First-principles data

1. InGaZnO4 (R3m) with W on 11.1% of the Zn sites (1.4×10²¹ cm⁻³), crystal with Ga and Zn in separate layers, periodic array of neutral dopants, at the undoped r2SCAN lattice, site symmetry m, no spin-orbit coupling: LAK on r²SCAN geometries (remark: not checked against measurements) mean energy of the second-lowest majority-spin W d level in the conduction band (above the valence band edge) 4.78 eV, bottom of the second-lowest majority-spin W d level in the conduction band (above the valence band edge) 4.70 eV, top of the second-lowest majority-spin W d level in the conduction band (above the valence band edge) 4.84 eV, filling of the second-lowest majority-spin W d level in the conduction band 0.0 %, share on W of the second-lowest majority-spin W d level in the conduction band 62 %